Measurements on ZnSe (F-43m) find a formation enthalpy of -163 kJ/mol. r2SCAN predicts that zinc-blende ZnSe (starting from the zincblende phase) has a formation energy from the elements of -0.8 eV per atom.

r2SCAN predicts that CuInSn (Fmm2) has a formation energy from the elements of 0.0 eV per atom.

PBEsol gives GaV2S4 (Fd-3m, #227) (remark: not the ground state) a formation energy from the elements of -0.8 eV per atom.

PBEsol gives LiSc2Mg2 (I4/mmm, #139) a formation energy from the elements of 0.1 eV per atom.